Computed values

formula, space group, system, functional, "d_eff (1064 nm, best phase-matching direction) [pm/V]", phase-matched figure of merit d_eff²/n³ at 1064 nm [pm²/V²], orientationally averaged second-order non-linear coefficient d for a 1064 nm pump [pm/V], maximum SHG coefficient d for parallel pump and harmonic polarizations at 1064 nm [pm/V]
Rb₂ZnTiO₄, "I4̄, tetragonal", wavelength: 1064, "at 1064 nm, r2SCAN carried to HSE06's gap by Miller's rule", 4.18, 3.30, 3.63, 4.95
RbHg(CO3)F, P-6, wavelength: 1064, "at 1064 nm, r2SCAN carried to HSE06's gap by Miller's rule", 5.44, 6.117, 4.57, 6.62
LiGaSi₂N₄, "I4̄, tetragonal", wavelength: 1064, "at 1064 nm, r2SCAN carried to HSE06's gap by Miller's rule", 0.00, 0.00, 1.93, 2.64
Mg3Ga2Si3N8, P-4, wavelength: 1064, "at 1064 nm, r2SCAN carried to HSE06's gap by Miller's rule", 0.00, 0.00, 1.26, 1.72
TlNO3, R3m, wavelength: 1064, "at 1064 nm, r2SCAN carried to HSE06's gap by Miller's rule", 5.45, 5.53, 4.18, 6.38
Pb₂(BO₃)F, "P321, trigonal", wavelength: 1064, "at 1064 nm, r2SCAN carried to HSE06's gap by Miller's rule", 0.00, 0.00, 3.84, 5.56
K2CaTiO4, I-4, wavelength: 1064, "at 1064 nm, r2SCAN carried to HSE06's gap by Miller's rule", 2.55, 1.45, 2.16, 2.96
TlV₃O₈, "Pc, monoclinic", wavelength: 1064, "at 1064 nm, r2SCAN carried to HSE06's gap by Miller's rule", 6.71, 5.67, 8.14, 10.73
Li2CaGeO4, I-42m, wavelength: 1064, "at 1064 nm, r2SCAN carried to HSE06's gap by Miller's rule", 0.00, 0.00, 0.53, 0.73
Li₂Al₂SiS₆, "Cc, monoclinic", wavelength: 1064, "at 1064 nm, r2SCAN carried to HSE06's gap by Miller's rule", 1.94, 0.46, 2.48, 3.86
macedonite (lead titanate), -, wavelength: 1064, "at 1064 nm, r2SCAN carried to HSE06's gap by Miller's rule", 0.00, 0.00, 15.44, 18.07